Calculated properties

rev-vdW-DF2 predicts that an ordered monolayer of the carboxylic acid C12H24O2 (R-COOH → RCOO* + ½ H2, R = undecyl) on bare Ag(111) surface (areal density 4.63 nm⁻², 1-molecule supercell) (remark: this kind of calculation missed its lab check; such tilts were far too large) has a chain tilt θ_t away from the perpendicular to the surface of 37 degrees.